Calculated properties

Calculations on ZnCdMg30O32 (P4/mmm) with Boltzmann equation in r2SCAN yield a ratio of the best direction's lattice thermal conductivity to the worst's at 300 K by the Boltzmann equation in r2SCAN of 1.06, a lattice thermal conductivity in its worst direction at 300 K by the Boltzmann equation in r2SCAN of 20.42 W/(m K), a mean width of the phonons, as a share of their frequency, at 300 K by the Boltzmann equation in r2SCAN of 0.94 % and a mean lattice thermal conductivity in r2SCAN at 300 K of 21.2 W/(m K).
With Boltzmann equation in r2SCAN+rVV10, we obtain for Rb2CuPd2S4 (Fmmm) (remark: without scattering by spins) a ratio of the best direction's lattice thermal conductivity to the worst's at 300 K by the Boltzmann equation in r2SCAN of 4.30, a lattice thermal conductivity in its worst direction at 300 K by the Boltzmann equation in r2SCAN of 0.49 W/(m K) and a mean lattice thermal conductivity at 300 K by the Boltzmann equation in r2SCAN of 1.31 W/(m K).
With Boltzmann equation in r2SCAN+rVV10, we obtain for VS3 (P21/m) (remark: without scattering by spins) a ratio of the best direction's lattice thermal conductivity to the worst's at 300 K by the Boltzmann equation in r2SCAN of 10.54, a lattice thermal conductivity in r2SCAN with dispersion forces at 300 K in the worst direction of 1.25 W/(m K) and a mean lattice thermal conductivity at 300 K by the Boltzmann equation in r2SCAN of 7.91 W/(m K).
With Boltzmann equation in r2SCAN, we obtain for WErB4 (P6/mmm) (remark: without scattering by electrons; metallic, and in good metals electrons carry most of the heat; the lattice part leaves out scattering by electrons, so may be too high) a ratio of the best direction's lattice thermal conductivity to the worst's at 300 K by the Boltzmann equation in r2SCAN of 2.13, a lattice thermal conductivity in its worst direction at 300 K by the Boltzmann equation in r2SCAN of 23.93 W/(m K) and a mean lattice thermal conductivity in r2SCAN at 300 K of 41.9 W/(m K).